First-principles data

According to r2SCAN meta-GGA, a neutral Ti vacancy (site 2 of 3) in Ti2Se3 (P-31c) (40-atom cell, Ti-rich) has a formation enthalpy of 1.80 eV.

According to SevenNet-l3i5 (machine-learned potential), Se_i^{0} in bismuth selenide (R-3c, no. 167) (30-atom cell, Se-rich) has a formation enthalpy of 0.36 eV.

According to DFT (PBEsol), AgAuTe (C2/m) has a formation energy per atom of -0.02 eV per atom.

At the GAM level, V_Cd^{0} (site 3 of 7) in Cd7S4Se3 (R3m, no. 160) (42-atom cell, from the pure elements) (remark: doubtful: it includes the strain energy of another functional's geometry) shows a formation enthalpy of 3.41 eV.

At the r2SCAN meta-GGA level, the (110) surface plane of Pt3Cu2 (P4/m, no. 83) (17.2 Å film) shows a calculated band gap E_g of 0.00 eV.

At the LDA+U level, FrMnBr3 (P63/mmc) (remark: not the ground state) shows a magnetic moment per atom of 1.00 μB/atom.

At the HSE06 hybrid DFT level, the (11-20) surface plane of Ga5N2PAs2 (R3m, no. 160) (7.3 Å film) shows a calculated min. direct gap of 1.671 eV.

At the r2SCAN meta-GGA level, HfFe2Ni3 (Imm2, no. 44) shows an average DOS within approximately ±0.4 eV of the Fermi level of 0.746 states/eV per atom, a spin polarization near the Fermi level of -49.18 %, a G_H of 70.39 GPa, a Young's modulus E in the Hill approximation of 186.6 GPa, a largest local magnetic moment (spin contribution) of 2.711 Bohr magnetons and a mixing enthalpy with respect to F-43m HfFe5 and F-43m HfNi5 of 57.13 meV/atom.

At the r2SCAN meta-GGA level, Pb substituting for Al in Y2Cu3Zn4Al (P-4m2) (1 in 4) shows a ΔE_sub of 0.71 eV.

According to r2SCAN+rVV10, PdNi7GeSi7 (Pm, no. 6) has an average DOS within approximately ±0.4 eV of the Fermi level of 0.274 states/eV per atom.

At the r2SCAN meta-GGA level, a neutral Ru-on-Al antisite (next to 2 Co, 4 Rh and 2 Ru) in Ru2Rh3CoAl6 (I4/mmm) (24-atom cell, from the pure elements) shows a formation enthalpy of 2.82 eV.

At the r2SCAN meta-GGA level, ordered Zn0.2Cd0.8Se (I-4, no. 82) shows a median photon energy of the optical transitions of 5.406 eV.

At the DFT-LDA level, the (100) surface plane of SrIn2I4 (C2/m, no. 12) (6.1 Å film) (remark: doubtful: it includes the strain energy of another functional's geometry) shows an E_surf of 0.10 J/m².

At the r2SCAN meta-GGA level, ScNbGe (P4/nmm) shows a cell length a of 3.921 Å, a lattice constant c of 7.413 Å, a density ρ of 6.132 g/cm3, a nearest-neighbor distance averaged over all atoms of 2.798 Å and a shortest interatomic contact of 2.773 Å.

According to vdW-DF2, ordered Hf0.75Zr0.25InN2 (I4mm, no. 107) has an average DOS within approximately ±0.4 eV of the Fermi level of 0.200 states/eV per atom.

At the DFT (PBEsol) level, the (10-10) surface plane of Co2AlSi2 (P-3m1, no. 164) (6.7 Å film) shows a calculated band gap E_g of 0.00 eV.

At the r2SCAN+SOC level, the (010) surface plane of Mg3HfTi2N6 (C2/m, no. 12) (4.6 Å film) (remark: doubtful: it includes the strain energy of another functional's geometry) shows an E_surf of 3.06 J/m².

At the PET-OMat-S (machine-learned potential) level, the (001) surface of ScTiSi (P4/nmm) (14.3 Å film) shows an E_surf of 0.81 J/m².

At the r2SCAN meta-GGA level, Mn2Rh3Ge (P-3m1, no. 164) shows a bulk modulus B_0 of 196 GPa.

According to rVV10, a sheet of PH4Br (P4/nmm) (1 layer) has an ionization potential (IP) of 6.43 eV.

According to MEAM (force field), the (110) surface plane of Pt5Ni4 (I4/mmm, no. 139) (11.3 Å film) has an E_surf of 2.09 J/m².

According to r2SCAN meta-GGA, Zr_Ca in CaAg2 (Imma, no. 74) (1 in 8) (remark: doubtful) has a ΔE_sub of 1.78 eV.

At the DFT (PBEsol) level, ScTa8 (I4/mmm, no. 139) shows a calculated band gap E_g of 0.00 eV.

According to r2SCAN meta-GGA, a neutral N interstitial in Ba3LaO4 (C2/m) (32-atom cell, from the pure elements) has a formation enthalpy of -0.18 eV.